[r2SCAN+SOC] rhombohedral BaRhCu₂ (space group No. 166), (11-20)-oriented surface, film 8.5 angstroms in thickness: electron work function = 3.21 eV
[vdW-DF3-opt2] orthorhombic Ti₇Rh (space group No. 71), (100)-oriented surface, film 4.6 angstroms in thickness: electron work function = 3.84 eV
[DFT-PBEsol] monoclinic Zr₂Ta₃Ge₄ (space group No. 14), (010)-oriented surface, film 6.9 angstroms in thickness: electron work function = 3.74 eV
[HSEsol] Mg2PtPd3 (space group Cmmm), (010) surface, 6.1 Å film: electron work function = 4.34 eV
[rev-vdW-DF2] tetragonal RuGeSi (space group No. 129), (001)-oriented surface, film 10.7 angstroms in thickness (remark: doubtful): electron work function = 4.83 eV
[HSE12s] CoAg2Cu3 (space group P-3m1), (11-20) surface, 8.0 Å film (remark: doubtful: the cells may be in different spin or electronic states, so their differences needn't come from the stated change): electron work function = 4.13 eV
[DFT-HSE06] trigonal MgLaNi₂Ga₂ (space group No. 164), (11-20)-oriented surface, film 8.4 angstroms in thickness: electron work function = 3.78 eV
[r2SCAN+SOC] hexagonal VPdS₂ (space group No. 187), (11-20)-oriented surface, film 9.2 angstroms in thickness: electron work function = 4.69 eV
[DFT-r2SCAN] monoclinic PdNi (space group No. 12), (001)-oriented surface, film 8.6 angstroms in thickness: electron work function = 4.70 eV
[DFT (LDA)] orthorhombic Mg₂Ir₃Zn₃ (space group No. 38), (010)-oriented surface, film 5.9 angstroms in thickness (remark: doubtful): electron work function = 4.77 eV
[DFT-PBEsol] Ir3Rh5 (space group P4/mmm), (110) surface, 3.8 Å film: electron work function = 5.50 eV
[DFT-HSE06] monoclinic MnNi₄Ge (space group No. 12), (100)-oriented surface, film 15.0 angstroms in thickness: electron work function = 3.93 eV
[DFT-r2SCAN] hexagonal SrMgAl₄ (space group No. 191), (10-10)-oriented surface, film 12.0 angstroms in thickness: electron work function = 4.18 eV
[HSE03] orthorhombic PdNi₂B (space group No. 63), (001)-oriented surface, film 13.3 angstroms in thickness: electron work function = 4.13 eV
[DFT-r2SCAN] orthorhombic ScHfZr₂ (space group No. 62), (001)-oriented surface, film 6.4 angstroms in thickness: electron work function = 3.20 eV
[DFT-PBEsol] tetragonal SrScPd₂Al (space group No. 119), (100)-oriented surface, film 6.4 angstroms in thickness: electron work function = 3.55 eV
[TM] W6Ag (space group R-3), (10-11) surface, 7.8 Å film: electron work function = 4.34 eV
[DFT-PBEsol] CuZnBi, point defect Se_Bi in a sheet, 1 in every 8 substituted (remark: doubtful): electron work function = 3.95 eV
[DFT-PBEsol] tetragonal MoCoNi₂Si₅ (space group No. 119), (100)-oriented surface, film 5.6 angstroms in thickness: electron work function = 4.72 eV
[DFT-r2SCAN] TiTaO₄, slab cut parallel to the (010) plane, ~11 Å thick, indexed on the ordered crystal's axes: electron work function = 4.08 eV
[DFT-HSE06] monoclinic Ti₄Mo (space group No. 11), (010)-oriented surface, film 8.7 angstroms in thickness: electron work function = 4.22 eV
[DFT-r2SCAN] La2Fe2O3S2 (space group I4/mmm), (100) surface, 5.9 Å film: electron work function = 3.18 eV
[DFT-r2SCAN] tetragonal HfNi₇As₂ (space group No. 139), (100)-oriented surface, film 5.6 angstroms in thickness: electron work function = 4.40 eV
[DFT-HSE06] Cr₂Rh₂C, slab cut parallel to the (10-11) plane, ≈9-Å-thick layer with the outermost Cr substituted by Mo, indices in the ordered crystal's lattice basis: electron work function = 4.36 eV